Calculated properties

Formula, Space group, System, Method, Film RI at 260 nm, Film extinction coefficient at 260 nm
BaSi, Cmcm, "gap: HSE06, wavelength: 260, period: 100, width: 30, height: 150", "r²SCAN, with independent particles", 1.65, 2.19